First-principles data

Within DFT-PBEsol, BaEu<sub>2</sub>Cu<sub>6</sub>Al<sub>3</sub> [#12] (+3.6% biaxial strain in the (010) plane) is found to have a density of states within about 0.4 eV of the Fermi level of 1.460 states/eV per atom, a spin polarisation near the Fermi level of 64.83 %, a largest spin moment on one atom of 6.795 μB and a mean in-plane stress, positive in tension of 3.543 GPa.
Mo<sub>4</sub>Ag<sub>3</sub>O<sub>12</sub> [#204] was studied in BEEF-vdW, where its density of states within about 0.4 eV of the Fermi level equals 0.227 states/eV per atom.
Within DFT-PBEsol, LaCoNb<sub>2</sub>O<sub>7</sub>Br [#123] (+0.75% biaxial strain in the (001) plane) is found to have a density of states within about 0.4 eV of the Fermi level of 0.361 states/eV per atom, a spin polarisation near the Fermi level of -68.16 %, a largest spin moment on one atom of 2.416 μB, an energy relative to the unstrained cell of 0.967 meV/atom and a mean in-plane stress, positive in tension of 1.540 GPa.
Pd10SeS7 [P1] was studied in DFT-r2SCAN, where its density of states within about 0.4 eV of the Fermi level equals 0.418 states/eV per atom.